Simulation summary

[r2SCAN] Sr2Hf2O5Te in I422, at 2 GPa: effective mass of electrons = 0.70 m₀
[GLLB-SC] indium aluminum antimonide (InAl₅Sb₆) in P31m, ε_biax = -2.4% in the (10-10) plane (remark: doubtful): effective mass of electrons = 0.16 m₀